crystal, space group, case, theory, remark, result
In-Ga-O in the amorphous phase (In:Ga at. ratio 1:5), -, "O atom (bonded to 3 Ga; 3.46 Å from the defect) at an O vacancy (charge +2; the missing O was bonded to 3 Ga; nearest metals Ga at 2.0 Å, Ga at 2.2 Å, Ga at 2.3 Å, Ga at 3.2 Å and Ga at 3.9 Å)", DFT-r2SCAN, such values missed their lab check; a learned potential made the glass, quadrupole coupling C_Q of ¹⁷O -4.72 MHz; field-gradient asymmetry η 0.29
pair of neutral Ne and Sc atoms in vacuum, -, "lowest-lying state found, measured from the free-atom dissociation limit", scalar-relativistic ωB97M-V, not checked against measurements, interaction energy (0.9 Å apart) 70.10 eV; interaction energy (1 Å apart) 47.80 eV; interaction energy (1.1 Å apart) 32.37 eV; interaction energy (1.2 Å apart) 21.47 eV; interaction energy (1.3 Å apart) 13.99 eV; interaction energy (1.4 Å apart) 9.011 eV
polar orthorhombic (Pca21) ZrO2 with Ca on 3.12% of the cation sites and compensating vacancies on 1.56% of the O sites, -, "stress-free, one quasi-random Zr31CaO63 cell, lowest unconstrained path found for polarization reversal in 32 formula units", r2SCAN+rVV10, -, volume per cation site (at the transition state) 33.99 Å³; theoretical band gap (at the transition state) 4.33 eV
4H-SiC(0001) slab with one H adsorbed on every first-layer Si atom, -, "band of the symmetric C-H stretch of CH3 bonded to Si (3 modes per cell) at the reacting site after the step Si-H* + SiMe3(NMe2) → Si-SiMe3* + HNMe2, 1.0 nm² surface cell", r2SCAN+rVV10, not checked against measurements; the product may have lower forms, "infrared intensity (per cell, field normal to the surface) 18 km/mol"
the gas-phase dissociation SiMe3Br⁺ → SiMe2Br⁺ + CH3, -, -, ωB97M-V//ωB97X-D3(BJ), not checked against measurements, dissociation energy at 0 K 0.84 eV
gas-phase formation of Ta(HCOO)Br4 and HBr from TaBr5 and HCOOH by protonolysis, -, -, transition-state theory with Eckart tunneling on ωB97M-V//ωB97X-D3(BJ), "this method missed its lab check on rates; overstated, as the saddle lies below the reactants; another path may be far faster", "log10 of the rate constant in cm³ molecule⁻¹ s⁻¹ (100 °C, high-pressure limit) -13.1; log10 of the rate constant in cm³ molecule⁻¹ s⁻¹ (200 °C, high-pressure limit) -13.3; log10 of the rate constant in cm³ molecule⁻¹ s⁻¹ (300 °C, high-pressure limit) -13.4; log10 of the rate constant in cm³ molecule⁻¹ s⁻¹ (400 °C, high-pressure limit) -13.4"
dissociation of adsorbed SiBr2CH3 into SiBrCH3* and Br* on Si-terminated Mo3Si(110), -, -, harmonic transition-state theory on RPBE//rev-vdW-DF2, -, "log10 of the forward rate constant in s⁻¹ (200 °C) 10.5; log10 of the forward rate constant in s⁻¹ (300 °C) 10.9; log10 of the forward rate constant in s⁻¹ (400 °C) 11.2; log10 of the backward rate constant in s⁻¹ (300 °C, per site at unit coverages) 10.5"
wurtzite Al0.67Sc0.33N with La on 2.08% of the cation sites, -, "stress-free, one quasi-random Al31Sc16LaN48 cell, single domain", DFT-HSE06, the same calculation in r2SCAN+rVV10 missed its lab check, "piezoelectric constant d33 22.7 pm/V; piezoelectric constant d31 -8.2 pm/V; piezoelectric constant d15 -3.0 pm/V; piezoelectric constant d33,f of a clamped film (along c) 12.30 pm/V"
MoOI2* → MoOI* + I* on Mo(321), -, -, RPBE//rev-vdW-DF2, this method puts whole depositions too far uphill; a bond is so stretched that an adsorbate may be little more than its pieces, reaction energy (each species adsorbed separately) -0.40 eV
perovskite SrTiO3 with 2 In for Ti and 1 O vacancy in 8 formula units, -, "lowest arrangement found, stress-free, space group P1", DD-PBE0 on r2SCAN+rVV10 geometries, not checked against measurements, theoretical band gap 3.78 eV
"dried amorphous SiO2, with strained, exposed Si and 1.4 free OH per nm²", -, "B2H6 adsorbed, 1.45 nm² cell", transition-state theory on r2SCAN+rVV10, not checked against measurements; one patch of a glass that a learned potential made; the slab has a lower form, Arrhenius activation energy of molecular desorption (250 °C) 0.28 eV; log10 of the prefactor of molecular desorption in s⁻¹ (250 °C) 14.3; log10 of the rate constant of molecular desorption in s⁻¹ (150 °C) 11.0; log10 of the rate constant of molecular desorption in s⁻¹ (250 °C) 11.7; log10 of the rate constant of molecular desorption in s⁻¹ (350 °C) 12.1; log10 of the rate constant of molecular desorption in s⁻¹ (450 °C) 12.4
c-BN, -, "substitutional carbon on the nitrogen site adjacent to substitutional oxygen on the nitrogen site (C_N–O_N), charge 0, atom: O with 4 B at 1.59 to 1.74 Å, part of the defect", PBEsol ΔSCF on r2SCAN geometries, such values missed their lab check, core-level O 1s binding-energy shift (relative to O on N's site at charge +1) -0.87 eV
a-InGaZnO4 at a low density of 4.75 g/cm³, -, "O atom (bonded to 3 In; to 4 In without the defect; 2.93 Å from the defect) at an O vacancy (charge 0; the missing O was bonded to 3 In; nearest metals In at 1.9 Å, In at 2.0 Å, In at 3.0 Å, Zn at 3.3 Å and In at 3.6 Å)", DFT-r2SCAN, "such values missed their lab check; a learned potential made the glass; the sign means little, as η is near 1", quadrupole coupling C_Q of ¹⁷O 2.53 MHz; field-gradient asymmetry η 0.98
Si-N acid hydrolysis step in wet etching of H-rich nitride or polysilazane by aqueous H3O⁺ (cluster model SiH(NH2)2-NHSiH3), -, "plus 3 explicit H2O, etchant conc. 1 M, proceeding associatively", DLPNO-CCSD(T)/CBS//B3LYP-D4 plus ωB97M-V/SMD solvation, "this method missed its lab check; the change with temperature is unreliable; probably overstates the barrier, as another protonated group would leave first; another path, with a much lower barrier, may be taken instead; ωB97M-V's Si-N barriers are far below those from measured etch rates", "log10 of the Eyring rate per bond in s⁻¹ (80 °C, 1 mol/L of etchant) 2.5; log10 of the Eyring rate per bond in s⁻¹ (160 °C, 1 mol/L of etchant) 4.1"
NiSi2, Fm-3m, "random distribution of C on the Si sublattice, c = 2.9/100 per lattice site, or 4% relative to Si sites only, static ions, directional average", PBEsol + Kubo-Greenwood, "not checked against measurements; over 15% unsure, as the sampled cells differ; the extrapolation to zero broadening is over 20% unsure", residual resistivity 21.4 μΩ cm; residual resistivity per defect concentration 7.4 μΩ cm per % of sites
one added water molecule (whole or as two hydroxyls) in amorphous Ga-Zn oxide (Ga:Zn = 1:5), -, "at a site beside a void where it rests at charge 0 as two hydroxyls, with O bonded to Ga at 1.89 Å, Zn at 1.98 Å, and O bonded to Zn at 1.95 Å, Zn at 2.02 Å, Zn at 2.11 Å, Fermi level at the conduction band minimum, against water vapour", HISS, "a learned potential made the glass; not checked against measurements, and a related check on crystals missed; without dispersion; one site in one model", formation energy (charge 0) -2.00 eV
gaseous WOCl4, -, name: tetrachlorooxotungsten, PBE0-D3(BJ)//ωB97X-D3(BJ), not checked against measurements, vertical ionization energy 10.79 eV; adiabatic ionization energy 10.24 eV; vertical electron affinity 3.37 eV; adiabatic electron affinity 3.57 eV; anion vertical detachment energy 3.80 eV
rock-salt Al0.75Sc0.25N doped with 12.5 at.% B (cation basis), -, "relaxed lattice parameters and positions (zero stress), one Al30Sc12B6N48 SQS, no configurational averaging", r2SCAN+rVV10, -, mean Bader charge of Al 2.52 e; mean Bader charge of Sc 1.90 e; mean Bader charge of B 2.25 e; mean Bader charge of N -2.33 e
pair of neutral Be and Al atoms in vacuum, -, "lowest state found, positive when the dipole vector (− to +) points toward Al", scalar-relativistic r2SCAN, -, dipole moment (0.05 Å apart) -0.45 D; dipole moment (0.07 Å apart) -0.82 D; dipole moment (0.1 Å apart) -1.32 D; dipole moment (0.125 Å apart) -1.62 D; dipole moment (0.15 Å apart) -1.80 D; dipole moment (0.2 Å apart) -1.87 D
Ba3Ga2Al3, P63/mmc, r2SCAN-optimized geometry, HSE06 + Boltzmann transport with a constant relaxation time, the same calculation in r2SCAN missed its lab check on Hall coefficients for a constant mean free path; a component's sign depends on the scattering that is assumed, ordinary weak-field Hall coefficient at 295 K (negative if electron-like) (field along a) 5.65 ×10⁻¹⁰ m³/C; ordinary weak-field Hall coefficient at 295 K (negative if electron-like) (field along c) -6.01 ×10⁻¹⁰ m³/C; ordinary weak-field Hall coefficient at 295 K (negative if electron-like) (averaged over directions) 1.76 ×10⁻¹⁰ m³/C
bixbyite In2O3, -, "interstitial hydrogen atom adjacent to interstitial oxygen (H_i–O_i), charge 0, spin 1/2, about C1 symmetry, nucleus: In with 6 O at 2.17 to 2.24 Å, 2.64 Å from the atom with the most spin", DFT-HSE06, this charge is never the stable one; the isotropic part lacks core polarization, isotropic ¹¹⁵In hyperfine coupling a -49.9 MHz; axial ¹¹⁵In hyperfine coupling b (A∥ = a + 2b) -1.89 MHz
anatase TiO2 with 1 Y for Ti and 1 F for O in 16 formula units, -, "lowest arrangement found, stress-free, space group Pm, the ideal anatase cell's axes a ≤ b, single domain at 0 K and fixed strain", DFT (LDA), "the same calculation in r2SCAN+rVV10 missed its lab check; the cell is polar, so this may be a frozen ferroelectric's response; its symmetry isn't settled", "permittivity between fields of ±1 MV/cm (along b) 77.0; polarization induced by 1 MV/cm (along b, in the stiffer sense) 5.49 μC/cm²; energy density stored at 1 MV/cm (along b, in the stiffer sense) 2.58 J/cm³; polarization induced by 1 MV/cm (along b, in the softer sense) 7.97 μC/cm²; energy density stored at 1 MV/cm (along b, in the softer sense) 2.68 J/cm³"
asymmetric 43.2° grain boundary (5 -8 4)/(-10 -2 1) (Σ35) in L12 Zr3Al, -, -, r2SCAN + Landauer transport, this method missed its lab check on pure metals' clean boundaries, specific resistance 3.00 fΩ m²; mean electron reflection probability (incident from the (5 -8 4) grain) 60.0 %; mean electron reflection probability (incident from the (-10 -2 1) grain) 61.0 %; Landauer conductance per area 0.2017 ×10¹⁵ S/m²
"O-vacancy defect with 2 added Cl near the interface of amorphous SiO2 on amorphous InGaZnO4, model 2", -, "a-InGaZnO4 side of interface 1, d = 0.5 Å", DFT-HSE06, one site in one model; shallow levels aren't counted; includes a wider rearrangement of the stack, stable charge across the gap of amorphous InGaZnO4 0.00 e
gaseous ZnCl(dmae)⁻, -, "doublet, anion of: chloro(2-dimethylaminoethoxo)zinc", ωB97X-D3(BJ), -, Hirshfeld charge on the Zn atom 0.07 e; Hirshfeld charge on the Cl atom -0.51 e; Hirshfeld charge on the 2-dimethylaminoethoxo ligand -0.57 e; Hirshfeld spin population on the Zn atom 0.77; Hirshfeld spin population on the Cl atom 0.08; Hirshfeld spin population on the 2-dimethylaminoethoxo ligand 0.15
interstitial O in amorphous In-Ga-Zn oxide (In:Ga:Zn = 2:3:1), -, "at a site where it rests at charge 0 as a peroxide ion, with O bonded to In at 2.12 Å, In at 2.19 Å, and O bonded to Ga at 2.00 Å, Ga at 2.03 Å", DFT-HSE06, "a learned potential made the glass; not checked against measurements, and a related check on crystals missed; a single hole may be bound too weakly; one site in one model", transition level below conduction band (0/-1) 0.90 eV; transition level below conduction band (-1/-2) 1.50 eV; transition level above valence band (0/-1) 1.83 eV; transition level above valence band (-1/-2) 1.23 eV
gas-phase reaction Al(C2H5)2(hfac) → Al(C2H5)2 + hfac, -, hfac: hexafluoroacetylacetonate, a collision-limit estimate on ωB97M-V//PBE0-D3(BJ) with Lindemann falloff, not checked against measurements, "log10 of an upper bound on the rate constant in s⁻¹ (300 °C, in 100 Pa of N2) -32.0"
N-for-O substitution in amorphous In-Ga oxide with 3 In to every 1 Ga, -, "O site with d(O–Ga) = 1.91 Å and d(O–In) = 2.20, 2.21, 2.33 Å in the defect-free cell", DD-PBE0, "a learned potential made the glass; not checked against measurements, and a related check on crystals missed; one site in one model", "reaction energy of filling the O vacancy (negative if favourable) (from ½N2, charge 0 when empty and -1 when filled, Fermi level at the conduction band minimum) -0.52 eV; reaction energy of filling the O vacancy (negative if favourable) (from ½N2, charge +2 when empty and -1 when filled, Fermi level at the conduction band minimum) -0.19 eV"
Ni(NO)* on the Ni-terminated δ-Ni2Si(100) surface (axes b < a < c), -, -, r2SCAN+rVV10//rev-vdW-DF2, the same calculation in rev-vdW-DF2 missed its lab check, "formation energy (against Ni(s), NH3(g), H2O(g) and H2(g)) 2.35 eV"
a-InGaZnO (In:Ga:Zn = 2:2:1), -, "Ga atom (bonded to 4 O at 1.82 to 1.87 Å), no defects, quench #3", LAK on r2SCAN geometries, such values missed their lab check; a learned potential made the glass, quadrupole coupling C_Q of ⁷¹Ga -12.4 MHz
"Ru(0001)-p(2×2)-O (θ = 1/4, hcp sites)", -, "O atom (bonded to H and C; donating an H bond to O) of intact adsorbed HCOOH, 0.99 nm⁻² coverage", PBEsol ΔSCF on r2SCAN+rVV10 geometries, -, "core-level O 1s binding energy (from the Fermi level, calibrated to one measured line) 533.18 eV"
gaseous IrCp(NCMe), -, name: (acetonitrile)(cyclopentadienyl)iridium, ωB97X-D3(BJ), -, shortest Ir-C distance (center to ligand) 2.177 Å; longest Ir-C distance (center to ligand) 2.283 Å; Ir-N distance 1.976 Å; Cp-Ir-N angle 147 degrees